First-principles data

compound  space group  system  theory  remark  heat of solution from its element [eV]
CoGa3  P42/mnm  Se as a dilute alloying solute  DFT (r2SCAN)  it replaces Co; with a chemical potential of -0.75 eV for the replaced atom  0.93
beta-Mn-type Mo3Al2C  -  P as a dilute alloying solute  DFT (r2SCAN)  it replaces C; with a chemical potential of -0.12 eV for the replaced atom  -0.33
tetragonal WSi2  I4/mmm  dilute As solute  DFT (r2SCAN)  it replaces Si; with a chemical potential of -0.46 eV for the replaced atom  0.84
MoCoB  Pnma  Mn as a dilute alloying solute  DFT (r2SCAN)  it replaces Mo; with a chemical potential of -0.58 eV for the replaced atom  0.18
ScNbB4  Immm  dilute Pd solute  DFT (r2SCAN)  it replaces Nb; with a chemical potential of -2.84 eV for the replaced atom  1.54
Fe6Ge5  C2/m  dilute P solute  DFT (r2SCAN)  it replaces Ge; with a chemical potential of 0.0 eV for the replaced atom  -0.49
anti-CdI2-type Ta2C  -  dilute Hf dopant on a Ta site  DFT (r2SCAN)  with a chemical potential of -0.64 eV for the replaced atom  -0.71
Y3NiIr2In3  P-62m  Ru as a dilute alloying solute  DFT (r2SCAN)  it replaces Ir; with a chemical potential of -1.14 eV for the replaced atom  0.08
Bi8Se9  R-3m  Al as a dilute alloying solute  r2SCAN+rVV10  it replaces Bi; with a chemical potential of 0.0 eV for the replaced atom  -0.74
cubic Laves phase LaAl2  Fd-3m  dilute Mn solute  DFT (r2SCAN)  it replaces Al; with a chemical potential of -0.69 eV for the replaced atom  -0.01
AlB2-type TaB2  P6/mmm  dilute Cu solute  DFT (r2SCAN)  it replaces B; with a chemical potential of -0.46 eV for the replaced atom  0.50
Fe4Pt  I4/m  Rh as a dilute alloying solute  DFT (r2SCAN)  it replaces Pt; with a chemical potential of -0.64 eV for the replaced atom  -0.50